Computed values

Crystal  Space group  Case  experimental value  Method  Remark  Result
strontium indium arsenide SrIn2As2  P63/mmc  -  -  r2SCAN+rVV10  -  mean on-site force constant Φii of Sr 72 N/m; mean on-site force constant Φii of In 109 N/m; mean on-site force constant Φii of As 115 N/m
Sc3AlO6  R-3  at 600 K  -  r²SCAN  -  lattice thermal conductivity κL 8.2 W/mK; κ_lat without phonon-isotope scattering 8.2 W/mK; κph with boundary scattering for 100 nm grains 6.2 W/mK; phonon thermal diffusivity 2.4 mm²/s; ρc_v 3.45 MJ/(m³ K); anharmonic phonon line width in % of frequency (heat-capacity-weighted average) 2.7
rubidium gold oxide Rb5Au3O2  Pbam  -  -  r2SCAN+rVV10  -  RMS atomic displacement (O, a axis, 298 K) 0.124 Å; rms displacement of O along the b axis at 298 K 0.118 Å; root mean square atomic displacement (O, ∥ c, 298 K) 0.130 Å
magnesium fluoride MgF2  Pbcn  at 300 K  MgF2 (P42/mnm): thermal conductivity 21 W/(m K) (single crystal, in the basal plane), thermal conductivity 0.21 W/(cm K) (single crystal, along c, at 273 or 293 K)  r²SCAN  -  a-axis phonon thermal conductivity κph 12 W/mK; phonon thermal conductivity along b 14 W/mK; c-axis lattice thermal conductivity 17 W/mK
potassium chromium fluoride KCrF6  R-3  -  -  r2SCAN+U  has imaginary modes; without LO-TO splitting  highest-frequency Γ mode without LO–TO splitting 661 cm^-1
KCdN3O6  R3  electrons as charge carriers  -  r2SCAN+SOC  The electrons are so heavy that they may hop rather than move in bands, which the calculation assumes  maximum power factor per unit relaxation time (PF/τ) at 300 K 4.4 ×10¹⁰ W/(m K² s); maximum power factor per unit relaxation time (PF/τ) at 600 K 3.5 ×10¹⁰ W/(m K² s); maximum power factor per unit relaxation time (PF/τ) at 900 K 2.9 ×10¹⁰ W/(m K² s)
perovskite ZnKF3  -  -  -  r²SCAN  -  formation enthalpy -2.84 eV atom⁻¹
ThSrP2S8  P42/mbc  at 600 K  -  r2SCAN+rVV10  -  upper cut-off frequency enclosing 50% of the integrated spectral thermal conductivity κ(ω) for 100 nm grains 32 cm^-1; upper cut-off frequency enclosing 90% of the integrated spectral thermal conductivity κ(ω) for 100 nm grains 80 cm^-1
MgBa2Si2O7  P-421m  -  -  r²SCAN  -  root mean square atomic displacement (O, ∥ c, 298 K) 0.089 Å; u_rms of O perpendicular to c at 298 K 0.096 Å
lithium nickel oxide Li2NiO3  C2/m  -  -  HSE06  -  optical dielectric constant 5.93; refractive index n 2.44; Δn 0.604; R (below Eg) 0.175; high-frequency polarizability α∞ 7.01 Å³ per formula unit
CuPS3  P42/mnm  -  -  r²SCAN  -  highest LO frequency of the IR-active modes 591 cm^-1
AgBO2  I-42d  electrons as charge carriers  -  HSE06+SOC  -  Seebeck coefficient α for a doping density of 1e+18/cm³ at 300 K -401 μV/K; Seebeck coefficient α for a doping density of 1e+19/cm³ at 300 K -210 μV/K; Seebeck coefficient α for a doping density of 1e+20/cm³ at 300 K -66 μV/K